Calculated properties

Crystal	Symmetry	System	Method	Remark	Dipolar hyperfine coupling constant of ¹⁸¹Ta (T in A∥ = a_iso + 2T) [MHz]
HfZrO4	Pc	defect pair of Al on the Zr site and Ta on the Hf site, polar orthorhombic phase, Hf and Zr in alternate (001) planes, charge +1, spin 1/2, about C1 symmetry, nucleus: Ta with 7 O at 1.93 to 2.22 Å, part of the defect, 3.25 Å from the atom with the most spin	DD-PBE0 on HSE06 geometries	transition-metal guests' couplings missed their lab check; a lower, rearranged state exists; the isotropic part lacks core polarization	0.37